{"formula": "BiTl2O5", "sg": "C2/c, No. 15", "case": "ε_[100] = -0.75%, uniaxial", "xc": "DFT (r2SCAN)", "average volume per atom [Å³ per atom]": 15}
{"formula": "Mo3NbTa2", "sg": "I4/mmm, No. 139", "case": "(001) biaxial strain, ε = -1.5%", "xc": "DFT (r2SCAN)", "unit-cell parameter a [Å]": 4.481, "cell length c [Å]": 19.58, "mass density [g/cc]": 12.55, "mean NN distance [Å]": 2.769, "distance from niobium to the closest atom in its first coordination shell [Å]": 2.769, "longest center-to-vertex distance in the Nb coordination polyhedron [Å]": 2.773}
{"formula": "CuNCO", "sg": "P21/m, No. 11", "case": "(001) biaxial strain, ε = +0.75%", "xc": "r2SCAN+D3(BJ)", "remark": "doubtful", "hole eff. mass (directional harmonic avg.) [m_e]": 1.593}
{"formula": "Ga3PtLa", "sg": "I4mm, No. 107", "xc": "PET-OMat-S (machine-learned potential)", "elastic tensor component C44 [GPa]": 38.24, "Poisson's ratio (Hill)": 0.331, "polycrystalline longitudinal sound velocity [km/s]": 3.811, "polycrystalline shear wave velocity [km/s]": 1.918, "ΘD (elastic) [K]": 234.0}
{"formula": "Al5Ni2Ti", "sg": "Cm, No. 8", "xc": "hybrid DFT (HSE06)", "average volume per atom [Å³ per atom]": 14}
{"formula": "KBa2O6Br", "sg": "R-3", "xc": "r2SCAN50", "lowest photon energy hν with α ≥ 10 μm⁻¹ [eV]": 8.457, "reflectance (589 nm) [%]": 6.728, "n(589 nm)": 1.700, "extinction coefficient κ (λ = 589 nm)": 0.000, "n(193 nm)": 1.818, "extinction coefficient κ (λ = 193 nm)": 0.000}
{"formula": "PbSe", "sg": "Amm2", "case": "on the lattice of PbS", "xc": "DFT (r2SCAN)", "mean NN distance [Å]": 2.834, "Se-site bond distance averaged over the first neighbor shell [Å]": 2.971}
{"formula": "Ca2AgPt3", "sg": "R-3m", "xc": "DFT-PBEsol", "elastic tensor component C33 [GPa]": 205.6, "elastic tensor component C44 [GPa]": 43.81, "Poisson's ratio (Hill)": 0.309, "polycrystalline longitudinal sound velocity [km/s]": 4.222, "polycrystalline shear wave velocity [km/s]": 2.218, "ΘD (elastic) [K]": 277.5}